Calculated properties

Crystal & Space group & System & Functional & Result \\
\hline
Ca4Cu3AuGa2 & Cm & +1% biaxial strain in the (001) plane & r²SCAN & cell length a 7.014 Å; b-axis lattice constant 9.059 Å; lattice constant c 6.936 Å; mass per unit volume 5.325 g/cc; mean distance to the closest neighbouring atom 2.746 Å; min. Au–1NN distance 2.658 Å \\
Al3NPAs & Imm2, #44 & at 2.5 GPa & r²SCAN & cell length a 3.655 Å; b-axis lattice constant 3.658 Å; lattice constant c 14.98 Å; mass per unit volume 3.331 g/cc; mean distance to the closest neighbouring atom 2.167 Å; min. As–1NN distance 2.363 Å \\
V3W5 & Im-3m & - & r²SCAN & cell length a 6.191 Å; mass per unit volume 15.01 g/cc; mean distance to the closest neighbouring atom 2.681 Å \\
V2Cr3 & I4/mmm, #139 & -1% biaxial strain in the (110) plane & r²SCAN & cell length a 2.880 Å; lattice constant c 14.31 Å; mass per unit volume 7.214 g/cc; mean distance to the closest neighbouring atom 2.447 Å; min. Cr–1NN distance 2.418 Å; maximum first-shell Cr–neighbour separation r_max 2.539 Å \\